First-principles data

monoclinic Al₂Se₂IBr (Cm, #8) was studied in r²SCAN, where its band gap E_g neglecting spin-orbit coupling (r2SCAN) equals 2.37 eV. Within r²SCAN, TaW2MoB4 (Pmm2) is found to have an elastic modulus c11 of 585 GPa, an elastic modulus c12 of 211 GPa, an elastic modulus c13 of 222 GPa, an elastic modulus c22 of 556 GPa, an elastic modulus c23 of 225 GPa and an elastic modulus c33 of 555 GPa. Within HSE, monoclinic MgMo₆Te₆ (C2/m, #12) is found to have a calculated electronic band gap E_g with SOC included of 0.00 eV. orthorhombic Li₃GaP₂ (Ibam, #72) was studied in r²SCAN, where its m_h* along c equals 0.38 m₀, its a-axis hole effective mass equals 0.57 m₀ and its m*_h,b equals 1.1 m₀. Within r²SCAN shifted to the HSE06 gap, orthorhombic Cs₂Nb₄O₁₁ (Imma, #74) is found to have a photon energy hν at the 1 per micron onset of direct absorption of 4.76 eV, a calculated absorption onset relative to the band gap of 0.19 eV, a photon energy hν at the 10 per micron onset of direct absorption of 5.03 eV, an α at 589 nm (direct transitions only) of 0.00 per μm and a theoretical maximum power conversion efficiency of a 0.5 μm thick solar cell from direct absorption of 0.0 %. orthorhombic Cs₂AgBi (Cmcm, #63) was studied in r²SCAN+rVV10, where its E(VB) − E(VB−1) equals 0.09 eV. orthorhombic ZnSi₂P₃ (Imm2, #44) was studied in r²SCAN, where its CIELAB lightness equals 61, its color coordinate a* equals 2, its CIELAB b* equals -3 and its C* equals 4. Within HSE, orthorhombic La₃IO₈ (Cmcm, #63) is found to have a calculated E_g (direct) of 4.25 eV, a calculated electronic band gap E_g with SOC included of 4.26 eV and a calculated smallest direct gap including spin–orbit coupling (SOC) of 4.26 eV. Within r²SCAN+U, triclinic Sr₂Fe₂(PO₄)₃F₂ (P-1, #2) is found to have an elastic modulus c11 of 89.7 GPa, an elastic modulus c12 of 38.0 GPa, an elastic modulus c13 of 46.1 GPa, an elastic modulus c22 of 136 GPa, an elastic modulus c23 of 54.4 GPa and an elastic modulus c33 of 153 GPa. Within r²SCAN, Sr3IrO6 (P1) is found to have an elastic modulus c24 of 1.9 GPa, an elastic modulus c25 of 10.7 GPa, an elastic modulus c26 of -0.3 GPa, an elastic modulus c34 of -5.7 GPa, an elastic modulus c35 of 9.7 GPa and an elastic modulus c36 of 0.9 GPa. monoclinic CsKAgF₆ (C2, #5) was studied in r²SCAN shifted to the HSE06 gap, where its static refractive index n(0) equals 1.59, its electronic part of the relative permittivity (ε_el) equals 2.53, its real refractive index (589 nm) equals 1.69, its long-wavelength refractive-index anisotropy equals 0.054, its birefringence value (Δn) at λ = 589 nm equals 0.126 and its photon energy hν at the 1 per micron onset of direct absorption equals 2.21 eV. Within r²SCAN, orthorhombic EuPtSn (Pnma, #62) is found to have an absolute value of the spin moment μ_S at the Eu site (SOC included) of 6.70 Bohr magnetons.